According to LDA+U, YInCu2O4 in R-3m (1 + 1 superlattice) has a hole mass (harmonic mean over directions) of 3.294 m_e.